Computed values

bare Si0.5Ge0.5(100), with buckled dimers (p(2×2)), recoil ejection of Si from the surface, kick 25° from the outward normal at a random open azimuth to the Si atom, which has 3 Si-Ge bonds to the surface and lies 0.88 Å below the highest atom, 1.22 nm² cell at 0 K, one trajectory after a recoil of 6.818 eV
functional: r2SCAN molecular dynamics
normal translational energy En of Si at time 93.01 fs: 0.58 eV
normal translational energy En of Si at time 118.68 fs: 0.43 eV